TASK predicts that TlMgGaI2Br4 (#5) has an electron band mass of 1.11 m₀.